Calculated properties

- BiGeTe3 [P-31m, no. 162]: r²SCAN+D4 strain at the best simple match to MoS2(0001) that keeps its symmetry 13.89 %